{"compound": "O-vacancy defect with both H and F introduced, close to the am-SiO2/am-InGaZnO4 interface in model 2", "system": "1.7 Å into the amorphous SiO2 from interface 1", "method": "DFT (r2SCAN)", "remark": "one site in one model; shallow levels aren't counted; the defect moves or rebonds away from this site", "stable charge with the Fermi level at the VBM of amorphous InGaZnO4 [e]": 2, "stable charge with the Fermi level at the CBM of amorphous InGaZnO4 [e]": 0.00}